Relaxed structures from a DFT study of the reaction Si2Cl6* → 2 SiCl3* on Ni/Si-terminated NiSi(111) precovered with 1.7 CH2CHCH2 per nm²

They can include metastable forms and reference structures, such as a clean host or a free molecule. Learned potentials proposed many of the starting structures, and made any amorphous part.

A slab (C6H10Ni42Si48), relaxed in rev-vdW-DF2 with the first 51 atoms held:
106
Lattice="12.2077 0 0 -3.6401 9.4845 0 0 0 27.5" pbc="T T F"
Si 10.925 0.632 6
Si 5.643 3.794 6
Si 0.36 6.955 6
Ni 10.224 2.833 6.214
Ni 4.942 5.995 6.214
Ni -0.341 9.156 6.214
Si 5.426 0.475 6.349
Si 0.144 3.637 6.349
Si 7.069 6.798 6.349
Si 1.746 1.488 6.425
Si 8.671 4.65 6.425
Si 3.389 7.811 6.425
Ni 3.874 2.291 6.56
Ni -1.409 5.453 6.56
Ni 5.516 8.614 6.56
Si 8.455 1.331 6.774
Si 3.172 4.492 6.774
Si -2.11 7.654 6.774
Ni 6.365 2.25 7.511
Ni 1.083 5.412 7.511
Ni 8.008 8.573 7.511
Ni -0.119 1.743 7.78
Ni 6.806 4.905 7.78
Ni 1.523 8.066 7.78
Si 9.998 2.662 8.517
Si 4.716 5.824 8.517
Si -0.567 8.985 8.517
Ni 2.372 1.702 8.731
Ni 9.297 4.863 8.731
Ni 4.015 8.025 8.731
Si 6.102 0.357 8.942
Si 4.499 2.505 8.866
Si 0.82 3.518 8.942
Si -0.783 5.667 8.866
Si 7.745 6.68 8.942
Si 6.142 8.828 8.866
Ni 8.229 1.16 9.077
Ni 2.947 4.321 9.077
Ni -2.336 7.483 9.077
Si 0.603 0.2 9.291
Si 7.528 3.361 9.291
Si 2.246 6.522 9.291
Ni 10.721 1.119 10.028
Ni 5.438 4.28 10.028
Ni 0.156 7.441 10.028
Ni 4.236 0.612 10.296
Ni -1.046 3.773 10.296
Ni 5.879 6.934 10.296
Si 2.147 1.531 11.033
Si 9.072 4.692 11.033
Si 3.789 7.854 11.033
Ni 6.722 0.577 11.228
Ni 1.449 3.749 11.253
Ni 8.369 6.887 11.257
Si 8.848 1.329 11.426
Si 3.598 4.471 11.438
Si -0.116 5.548 11.411
Si -1.715 7.667 11.411
Si 5.201 2.364 11.524
Si 6.836 8.693 11.48
Ni 0.414 0.019 11.564
Ni 7.323 3.176 11.603
Ni 2.053 6.315 11.577
Si -0.285 2.239 11.69
Si 1.373 8.549 11.691
Si 6.61 5.392 11.777
Ni 4.504 6.277 12.531
Ni 9.711 3.091 12.59
Ni -0.785 9.399 12.575
Ni 3.315 2.528 12.883
Ni -1.957 5.782 12.855
Ni 4.963 8.922 12.86
Si 1.235 3.332 13.605
Ni 0.496 5.542 13.59
Si 6.619 0.346 13.658
Si 8.254 6.563 13.671
Ni 7.541 8.826 13.696
Ni -0.555 1.853 13.792
Ni 5.784 2.501 13.794
Ni 1.434 8.023 13.786
Si 1.081 0.367 14.044
Si 4.262 4.305 14.034
Ni 6.372 5.097 13.956
Si 2.626 6.097 13.976
Si -0.823 7.47 13.991
Si 9.585 1.067 14.115
Si 7.928 3.509 14.073
Si -1.177 4.066 14.234
Si 5.922 7.294 14.18
Si 4.211 0.753 14.268
C 1.85 0.712 15.807
C 8.824 3.193 15.801
C -0.588 8.06 15.842
C 3.24 0.105 15.888
C 9.009 1.669 15.857
C 10.143 3.973 15.939
H 1.844 1.802 15.954
H 8.067 1.17 16.133
H 9.941 5.015 16.24
H 0.301 7.517 16.201
H -1.437 7.763 16.486
H 1.176 0.261 16.559
H 9.78 1.377 16.594
H 8.11 3.53 16.573
H 10.792 3.522 16.71
H 3.785 0.415 16.798
